First-principles data

According to harmonic transition-state theory on rev-vdW-DF2, the loss of one H atom from adsorbed CHCHCHCHCHC to the Al/Ru-terminated RuAl(110) surface, leaving CCHCHCHCHC* and H* (remark: this method missed its lab check on barriers) has a log10 of the forward rate constant in s⁻¹ (200 °C) of 10.3, a log10 of the forward rate constant in s⁻¹ (300 °C) of 10.9, a log10 of the forward rate constant in s⁻¹ (400 °C) of 11.3 and a log10 of the backward rate constant in s⁻¹ (300 °C, per site at unit coverages) of 6.9.
At the r2SCAN+rVV10 level, the reaction N-SiH2Cl* + H → N-SiH2* + HCl (ligand's removal by a hydrogen atom; following N-H* + SiH2Cl2 → N-SiH2Cl* + HCl; the grafted Si is bonded to one NH of the surface) on β-Si3N4(0001) surface with 6.0 NH2/nm² and 6.0 NH/nm² (in-plane supercell area 1.50 nm²) shows a zero-point correction to the activation barrier (from the adsorbed state) of 0.00 eV, a zero-point correction to the transition-state energy (relative to the separated reactants) of 0.05 eV, a zero-point correction to the adsorption energy before reaction of 0.05 eV and a zero-point correction to the reaction energy (from the separated reactants to the separated products) of 0.08 eV.